Zn5SeS4 (I-4m2), S on Zn's site, site 4e at 0 0 0.2, in the growth that favours it most by r2SCAN with HSE06 band edges → E_form (EF at midgap) 2.53 eV
chalcopyrite zinc tin antimonide, C substituting for Sb, under the most favorable growth conditions for the defect by r2SCAN+rVV10 with HSE06 band edges → E_form (EF at midgap) 2.61 eV